At the optB88-vdW level, ZrSnS2Se2 [Pm, No. 6] shows a density of states within about 0.2 eV of the Fermi energy of 0.175 states/eV per atom. At the r²SCAN level, fluorite-type AuGa2(111) (10.5 Å film) shows a density of states within about 0.2 eV of the Fermi energy of 0.426 states/eV per atom. According to vdW-DF-cx, Co3Ni [P4/mmm, No. 123] has a density of states within about 0.2 eV of the Fermi energy of 1.101 states/eV per atom, a Fermi velocity averaged over the Fermi surface of 3.035 10⁵ m/s, a spin polarization near the Fermi level of -71.19 % and a largest on-site spin moment of 1.601 Bohr magnetons. According to revPBE, double perovskite Ba2CaOsO6 has a density of states within about 0.2 eV of the Fermi energy of 0.486 states/eV per atom, a spin polarization near the Fermi level of 80.51 % and a largest on-site spin moment of 1.110 Bohr magnetons.